Simulation summary

crystal; symmetry; theory; mean atomic volume [Å3/atom]
CoCu3; P6_3/mmc, #194; DFT (PBEsol); 11.1
Mg3CuS4; P-6m2, #187; SevenNet-l3i5 (machine-learned potential); 20.3
Zn2SnO4; Pbam; MACE-MPA-0 (machine-learned potential); 12.1
GeSi5; I-4m2, #119; PET-OMat-S (machine-learned potential); 20.9